First-principles data

According to r2SCAN meta-GGA, the ZrReSi(10-10) surface [P-62m] has an E_surf of 2.90 J/m2.
At the revTPSS level, Co3Si [Fm-3m] shows a crystal density of 8.16 g/cm^3 and a density of states at the Fermi level of 0.77 per eV per atom.
According to r²SCAN+rVV10, the Lu2CdSe4(121) surface [Pnma] has an E_surf of 0.77 J/m2.
At the r2SCAN meta-GGA level, Cs2BeSiTe4 [C2] shows a bulk modulus K of 12 GPa.
At the r2SCAN meta-GGA level, Ni5CdB4 [C2/m] shows a heat of formation of -0.21 eV atom⁻¹.
At the r²SCAN+rVV10 level, Ca3Mg2Se5 [I-4] shows a total (electronic + ionic) dielectric constant ε0 for screening of a point charge of 15.3.
According to r²SCAN+rVV10, Ta3Ru8Al3Sn2 [P4/mmm] has a modulus of elasticity in shear of 136 GPa and an elastic modulus of 347 GPa.
At the HSE06+D3 level, MgAl2Te2Se2 [R-3m] shows a V/N of 26.3 Å³ per atom.
At the r2SCAN meta-GGA level, the (101) surface of V2Mo2C3 [C2/m] shows a vacuum work function of 4.27 eV.
At the r²SCAN+rVV10 level, NaCu2ScSi2Se6 [C2] shows a crystal density of 4.24 g/cm^3, a decomposition energy (negative if stable) of 56 meV per atom and an atomisation energy per atom of 4.10 eV atom⁻¹.
At the r2SCAN meta-GGA level, CaIrIn2 [Pnma] shows a modulus of elasticity in shear of 37 GPa and an elastic modulus of 97 GPa.
According to HSE06+D3, SbAsSe3 [P21/c] has a V/N of 25.0 Å³ per atom.
According to DFT (PBEsol), V3Se4 [P63/m] has a modulus of elasticity in shear of 45 GPa and an elastic modulus of 115 GPa.
According to r²SCAN+rVV10, Sr12Ca4BiAs3Te10 [R3m] has a modulus of elasticity in shear of 22 GPa and an elastic modulus of 56 GPa.
At the the learned potential PET-MAD, at its own relaxed structure and not DFT's level, CsHf8BeTe4 [I-4] shows a MLIP-relaxed volume of 29.24 Å³ per atom, an E_f (MLIP energies, MLIP-relaxed geometries) of -0.429 eV atom⁻¹ and a machine-learned force field energy above the hull of competing phases at MLFF-optimised geometries of 178 meV per atom.
According to r2SCAN meta-GGA, Fe3CoCu2 [Pmma] (remark: the magnetic order is undecided) has a net magnetization of 0.00 μ_B/atom.